Computed values

## TaSnS4 (space group P2/m)
PBE+D3(BJ) results
mean layer spacing: 5.628 Å

## K2CaC2O6 (space group R-3m), Ba substituting for K, 1 in 8
DFT-LDA results
computed widest DOS gap near the Fermi level E_F: 4.017 eV
computed highest occupied to lowest unoccupied eigenvalue gap: 0.000 eV

## monoclinic S1 Sb4 Se1 Te4 (space group C2/m), isolated sheet, 2 layers
PBE+D3(BJ) results
average nearest-neighbor distance: 2.947 Å
out-of-plane distance between the outermost atoms: 16.80 Å
mean layer spacing: 9.772 Å

## CuAl6 (space group C2/m)
EAM (force field) results
cell volume per atom: 15 Å³ per atom

## C1 F1 O3 Rb1 Sr1, (11-20)-oriented slab, about 8 Å thick
DFT (PBEsol) results
computed E_g (direct): 3.618 eV

## orthorhombic Ag1 Te1 Tl1 (010) (space group Pnma), 4.9 Å film
DFT (PBE) results
remark: doubtful: the cells may differ in a second way, such as a distortion that only some of them made, so their differences needn't come from the stated change
computed bandgap energy: 0.5 eV

## cubic Co1 Ti1 (110) (space group Pm-3m), 10.4 Å film
PET-OMat-S (machine-learned potential) results
surface energy σ: 1.7 J/m^2

## monoclinic Hg1 P1 Se3 (space group C2/c)
r2SCAN+D3(BJ) results
computed E_g (direct): 1.460 eV

## rutile TiO2 (space group P42/mnm), (100) surface, 13.8 Å film
DFT (PBEsol) results
conduction band minimum below the vacuum level: 5.4 eV
expt.: TiO2 (rutile, P42/mnm): electron affinity = 4 eV

## orthorhombic F4 Mn1 Ni1 (space group Cmmm), neutral F vacancy defect (Vac(F)) (next to 2 Mn and 1 Ni), 24-atom cell, from the pure elements
WC results
remark: doubtful: it includes the strain energy of another functional's geometry
defect formation energy: 5.3 eV

## rhombohedral Ag1 Co1 (space group R-3m)
DFT (PBE) results
magnetic moment: 0.9 μ_B/atom

## tetragonal O2 Pb1 Sn1 (space group I-4m2), neutral O vacancy defect (Vac(O)) (site 3 of 4), 32-atom cell
r2SCAN+rVV10 results
computed widest DOS gap near the Fermi level E_F: 0.484 eV
computed highest occupied to lowest unoccupied eigenvalue gap: 0.000 eV